{"compound": "low-density amorphous InGaZnO₄ (4.75 g/cm³)", "system": "O atom (bonded to 1 In and 2 Zn; 3.03 Å from the defect) at an O vacancy holding one H (charge +1; as H on metal; the missing O was bonded to 2 In and 1 Zn; nearest metals In at 2.1 Å, Zn at 2.5 Å, In at 2.6 Å, Zn at 2.9 Å and Zn at 3.7 Å)", "method": "r²SCAN", "remark": "such values missed their lab check; a learned potential made the glass", "oxygen-17 quadrupolar coupling C_Q [MHz]": 5.23, "electric field gradient asymmetry parameter": 0.63}
{"compound": "amorphous oxide of Ga and Zn in the atomic ratio 1:5", "system": "O atom (bonded to 1 Ga and 2 Zn; 1.59 Å from the defect) at interstitial H (charge -1; as a hydroxyl; nearest metals Zn at 2.2 Å, Ga at 2.3 Å, Zn at 2.5 Å, Zn at 2.6 Å and Zn at 2.7 Å)", "method": "HSE06 on r2SCAN geometries", "remark": "such values missed their lab check; a learned potential made the glass; metals trap two of the electrons, and in HSE06 such forms are almost never as stable as charge +1; includes a lasting rearrangement of the glass", "oxygen-17 quadrupolar coupling C_Q [MHz]": 4.46}
{"compound": "amorphous indium gallium zinc oxide with an atomic ratio of In:Ga:Zn = 2:1:1", "system": "O atom (bonded to 3 In and 1 Ga; 2.92 Å from the defect) at an O vacancy holding one H (charge -1; as H on metal; the missing O was bonded to 1 In, 1 Ga and 1 Zn; nearest metals Zn at 1.9 Å, In at 2.2 Å, Ga at 2.4 Å, Ga at 3.0 Å and Ga at 3.4 Å)", "method": "r²SCAN", "remark": "such values missed their lab check; a learned potential made the glass; metals trap two of the electrons, and in HSE06 such forms are almost never as stable as charge +1; includes a lasting rearrangement of the glass", "oxygen-17 quadrupolar coupling C_Q [MHz]": -2.64, "electric field gradient asymmetry parameter": 0.86}
{"compound": "amorphous oxide of In and Zn in the atomic ratio 1:3", "system": "O atom (bonded to 1 In and 3 Zn; to 4 Zn without the defect; 3.73 Å from the defect) at an O vacancy (charge 0; the missing O was bonded to 1 In and 3 Zn; nearest metals Zn at 1.4 Å, Zn at 1.8 Å, In at 2.0 Å, Zn at 2.5 Å and Zn at 3.1 Å)", "method": "r²SCAN", "remark": "such values missed their lab check; a learned potential made the glass; the structure isn't a minimum in HSE06", "oxygen-17 quadrupolar coupling C_Q [MHz]": 3.48, "electric field gradient asymmetry parameter": 0.27}
{"compound": "amorphous indium gallium zinc oxide with an atomic ratio of In:Ga:Zn = 4:2:3", "system": "O atom (bonded to 2 In, 1 Ga and 1 Zn at 1.93 to 2.18 Å), no defects, quench #6", "method": "LAK on r2SCAN geometries", "remark": "such values missed their lab check; a learned potential made the glass", "oxygen-17 quadrupolar coupling C_Q [MHz]": 3.06}
{"compound": "amorphous indium gallium zinc oxide with an atomic ratio of In:Ga:Zn = 3:1:1", "system": "O atom (bonded to 3 In and 1 Zn; 3.32 Å from the defect) at an O vacancy (charge +2; the missing O was bonded to 3 In and 1 Ga; nearest metals Ga at 2.1 Å, In at 2.5 Å, In at 2.5 Å, In at 2.7 Å and In at 3.3 Å)", "method": "r²SCAN", "remark": "such values missed their lab check; a learned potential made the glass", "oxygen-17 quadrupolar coupling C_Q [MHz]": 2.81, "electric field gradient asymmetry parameter": 0.86}
{"compound": "amorphous indium gallium zinc oxide with an atomic ratio of In:Ga:Zn = 5:1:6", "system": "O atom (bonded to 1 In, 1 Ga and 1 Zn; 2.60 Å from the defect) at an O vacancy holding one H (charge +1; as H on metal; the missing O was bonded to 1 In, 1 Ga and 1 Zn; nearest metals Ga at 1.8 Å, In at 2.0 Å, Zn at 2.8 Å, In at 3.4 Å and Zn at 3.7 Å)", "method": "r²SCAN", "remark": "such values missed their lab check; a learned potential made the glass", "oxygen-17 quadrupolar coupling C_Q [MHz]": 4.95, "electric field gradient asymmetry parameter": 0.43}
{"compound": "amorphous In-Ga-Zn oxide (In:Ga:Zn = 2:1:2)", "system": "O atom (bonded to 3 In and 1 Ga; 2.69 Å from the defect) at an O vacancy (charge +2; the missing O was bonded to 2 In, 1 Ga and 1 Zn; nearest metals Ga at 2.1 Å, Zn at 2.4 Å, In at 2.4 Å, In at 2.6 Å and Ga at 3.2 Å)", "method": "r²SCAN", "remark": "such values missed their lab check; a learned potential made the glass", "oxygen-17 quadrupolar coupling C_Q [MHz]": 1.80, "electric field gradient asymmetry parameter": 0.89}
{"compound": "amorphous In-Ga-Zn oxide (In:Ga:Zn = 2:2:1)", "system": "O atom (bonded to 2 In and 2 Zn; 3.75 Å from the defect) at interstitial H (charge +1; as a hydroxyl; nearest metals Ga at 2.3 Å, Ga at 2.3 Å, Zn at 2.4 Å, Zn at 2.5 Å and In at 2.6 Å)", "method": "HSE06 on r2SCAN geometries", "remark": "such values missed their lab check; a learned potential made the glass; includes a lasting rearrangement of the glass", "oxygen-17 quadrupolar coupling C_Q [MHz]": 3.92}
{"compound": "amorphous In-Ga-Zn oxide (In:Ga:Zn = 1:1:2)", "system": "O atom (bonded to 2 In and 1 Ga at 1.84 to 2.09 Å), defect-free, quenched sample 1", "method": "r²SCAN", "remark": "such values missed their lab check; a learned potential made the glass", "oxygen-17 quadrupolar coupling C_Q [MHz]": 4.92, "electric field gradient asymmetry parameter": 0.28}
{"compound": "amorphous oxide of In and Zn in the atomic ratio 1:5", "system": "O atom (bonded to 3 In and 1 Zn at 2.14 to 2.26 Å), no defects, quench #2", "method": "r2SCAN with semicore states", "remark": "such values missed their lab check; a learned potential made the glass", "oxygen-17 quadrupolar coupling C_Q [MHz]": 3.29}
{"compound": "amorphous oxide of Ga and Zn in the atomic ratio 1:2", "system": "O atom (bonded to 3 Ga and 1 Zn; to 2 Ga and 2 Zn without the defect; 3.07 Å from the defect) at interstitial H (charge -1; as H on metal; nearest metals Zn at 1.6 Å, Zn at 1.6 Å, Zn at 2.6 Å, Zn at 2.8 Å and Zn at 3.5 Å)", "method": "r²SCAN", "remark": "such values missed their lab check; a learned potential made the glass; usually not the lowest form at this charge; includes a lasting rearrangement of the glass; the sign means little, as η is near 1", "oxygen-17 quadrupolar coupling C_Q [MHz]": -2.16, "electric field gradient asymmetry parameter": 0.97}
{"compound": "amorphous indium gallium zinc oxide with an atomic ratio of In:Ga:Zn = 1:3:2", "system": "O atom (bonded to 1 In and 2 Ga at 1.84 to 2.24 Å), no defects, quench #5", "method": "HSE06 on r2SCAN geometries", "remark": "such values missed their lab check; a learned potential made the glass", "oxygen-17 quadrupolar coupling C_Q [MHz]": 4.75}
{"compound": "amorphous In2O3", "system": "O atom (bonded to 4 In; 3.83 Å from the defect) at an O vacancy (charge +2; the missing O was bonded to 3 In; nearest metals In at 2.5 Å, In at 2.9 Å, In at 3.2 Å, In at 3.6 Å and In at 3.8 Å)", "method": "LAK on r2SCAN geometries", "remark": "such values missed their lab check; a learned potential made the glass; includes a lasting rearrangement of the glass; the sign means little, as η is near 1", "oxygen-17 quadrupolar coupling C_Q [MHz]": 2.59}
{"compound": "amorphous indium gallium zinc oxide with an atomic ratio of In:Ga:Zn = 5:1:3", "system": "O atom (bonded to 1 In and 3 Zn at 1.91 to 2.12 Å), no defects, quench #1", "method": "r2SCAN with semicore states", "remark": "such values missed their lab check; a learned potential made the glass", "oxygen-17 quadrupolar coupling C_Q [MHz]": 2.12}
{"compound": "amorphous In-Ga oxide (In:Ga = 1:2)", "system": "O atom (of a hydroxyl; neighbours In at 2.11 Å (which has 6 O), In at 2.24 Å (5 O); H at 0.976 Å; 0.98 Å from the defect) at interstitial H (charge -1; as a hydroxyl; nearest metals In at 2.6 Å, In at 2.7 Å, Ga at 2.9 Å, Ga at 3.0 Å and Ga at 3.2 Å)", "method": "LAK on r2SCAN geometries", "remark": "such values missed their lab check; a learned potential made the glass; metals trap two of the electrons, and in HSE06 such forms are almost never as stable as charge +1; includes a lasting rearrangement of the glass; the sign means little, as η is near 1", "oxygen-17 quadrupolar coupling C_Q [MHz]": -5.91, "electric field gradient asymmetry parameter": 0.99}
{"compound": "amorphous oxide of In and Zn in the atomic ratio 5:1", "system": "O atom (bonded to 3 In and 1 Zn; 3.12 Å from the defect) at an O vacancy (charge 0; the missing O was bonded to 3 In; nearest metals In at 1.9 Å, In at 2.5 Å, In at 2.5 Å, In at 3.1 Å and In at 3.3 Å)", "method": "r²SCAN", "remark": "such values missed their lab check; a learned potential made the glass; it may ionize in a larger cell", "oxygen-17 quadrupolar coupling C_Q [MHz]": 1.17, "electric field gradient asymmetry parameter": 0.86}
{"compound": "amorphous indium gallium zinc oxide with an atomic ratio of In:Ga:Zn = 1:2:1", "system": "O atom (bonded to 2 In and 1 Ga; 2.96 Å from the defect) at interstitial H (charge -1; as a hydroxyl; nearest metals In at 2.5 Å, In at 2.6 Å, In at 2.6 Å, Ga at 2.9 Å and In at 3.0 Å)", "method": "LAK on r2SCAN geometries", "remark": "such values missed their lab check; a learned potential made the glass; it may ionize in a larger cell; metals trap two of the electrons, and in HSE06 such forms are almost never as stable as charge +1; includes a lasting rearrangement of the glass; the sign means little, as η is near 1", "oxygen-17 quadrupolar coupling C_Q [MHz]": -3.88}
{"compound": "amorphous indium gallium zinc oxide with an atomic ratio of In:Ga:Zn = 1:3:6", "system": "O atom (bonded to 1 Ga and 3 Zn; 3.79 Å from the defect) at interstitial H (charge -1; as a hydroxyl; nearest metals Ga at 2.4 Å, Zn at 2.6 Å, In at 2.7 Å, In at 2.7 Å and Zn at 3.0 Å)", "method": "HSE06 on r2SCAN geometries", "remark": "such values missed their lab check; a learned potential made the glass; metals trap two of the electrons, and in HSE06 such forms are almost never as stable as charge +1", "oxygen-17 quadrupolar coupling C_Q [MHz]": -2.71}
{"compound": "amorphous indium gallium zinc oxide with an atomic ratio of In:Ga:Zn = 1:4:1", "system": "O atom (bonded to 3 Ga; 2.70 Å from the defect) at an O vacancy holding two H (charge 0; as two H on metals; the missing O was bonded to 1 In and 2 Ga; nearest metals Ga at 2.1 Å, Ga at 2.4 Å, In at 2.5 Å, Ga at 2.9 Å and Ga at 3.3 Å)", "method": "HSE06 on r2SCAN geometries", "remark": "such values missed their lab check; a learned potential made the glass", "oxygen-17 quadrupolar coupling C_Q [MHz]": 5.85}
{"compound": "amorphous indium gallium zinc oxide with an atomic ratio of In:Ga:Zn = 2:3:1", "system": "O atom (bonded to 2 Ga and 1 Zn; to 1 In and 2 Ga without the defect; 3.13 Å from the defect) at an O vacancy holding one H (charge -1; as H on metal; the missing O was bonded to 2 In and 1 Ga; nearest metals Ga at 1.8 Å, In at 2.2 Å, In at 2.2 Å, Ga at 3.4 Å and In at 3.5 Å)", "method": "r²SCAN", "remark": "such values missed their lab check; a learned potential made the glass; it may ionize in a larger cell; metals trap two of the electrons, and in HSE06 such forms are almost never as stable as charge +1; includes a lasting rearrangement of the glass", "oxygen-17 quadrupolar coupling C_Q [MHz]": 5.55, "electric field gradient asymmetry parameter": 0.38}
{"compound": "amorphous indium gallium zinc oxide with an atomic ratio of In:Ga:Zn = 10:1:1", "system": "O atom (bonded to 4 In; 2.92 Å from the defect) (the higher in coupling of 2 such) at an O vacancy holding two H (charge +2; as one H on metal and a hydroxyl; the missing O was bonded to 4 In; nearest metals In at 2.1 Å, In at 2.2 Å, In at 2.3 Å, In at 2.3 Å and In at 3.4 Å)", "method": "LAK on r2SCAN geometries", "remark": "such values missed their lab check; a learned potential made the glass", "oxygen-17 quadrupolar coupling C_Q [MHz]": 1.82}
{"compound": "amorphous Ga2O3", "system": "O atom (bonded to 3 Ga; 3.55 Å from the defect) at interstitial H (charge +1; as a hydroxyl; nearest metals Ga at 2.4 Å, Ga at 2.5 Å, Ga at 2.5 Å, Ga at 2.7 Å and Ga at 2.8 Å)", "method": "r²SCAN", "remark": "such values missed their lab check; a learned potential made the glass", "oxygen-17 quadrupolar coupling C_Q [MHz]": 6.96, "electric field gradient asymmetry parameter": 0.14}
{"compound": "amorphous oxide of In and Zn in the atomic ratio 1:1", "system": "O atom (bonded to 2 In and 2 Zn at 1.95 to 2.23 Å), no defects, quench #1", "method": "r²SCAN", "remark": "such values missed their lab check; a learned potential made the glass", "oxygen-17 quadrupolar coupling C_Q [MHz]": -1.97, "electric field gradient asymmetry parameter": 0.86}
{"compound": "amorphous oxide of In and Ga in the atomic ratio 1:5", "system": "O atom (bonded to 3 Ga at 1.82 to 1.97 Å) (the higher in coupling of 2 such), no defects, quench #2", "method": "HSE06 on r2SCAN geometries", "remark": "such values missed their lab check; a learned potential made the glass", "oxygen-17 quadrupolar coupling C_Q [MHz]": 5.95}
{"compound": "amorphous oxide of In and Zn in the atomic ratio 1:2", "system": "O atom (bonded to 1 In and 3 Zn; 3.14 Å from the defect) at an O vacancy (charge 0; the missing O was bonded to 1 In and 3 Zn; nearest metals In at 1.9 Å, Zn at 2.0 Å, Zn at 2.5 Å, Zn at 2.6 Å and Zn at 3.3 Å)", "method": "LAK on r2SCAN geometries", "remark": "such values missed their lab check; a learned potential made the glass; the structure isn't a minimum in HSE06; includes a lasting rearrangement of the glass", "oxygen-17 quadrupolar coupling C_Q [MHz]": -2.01}
{"compound": "amorphous oxide of In and Ga in the atomic ratio 2:1", "system": "O atom (bonded to 4 In and 1 Ga at 1.93 to 2.56 Å), no defects, quench #2", "method": "r²SCAN", "remark": "such values missed their lab check; a learned potential made the glass; the sign means little, as η is near 1", "oxygen-17 quadrupolar coupling C_Q [MHz]": -0.71, "electric field gradient asymmetry parameter": 0.94}
{"compound": "amorphous indium gallium zinc oxide with an atomic ratio of In:Ga:Zn = 3:2:1", "system": "O atom (bonded to 2 In and 2 Ga at 1.98 to 2.19 Å), no defects, quench #1", "method": "HSE06 on r2SCAN geometries", "remark": "such values missed their lab check; a learned potential made the glass", "oxygen-17 quadrupolar coupling C_Q [MHz]": 3.43}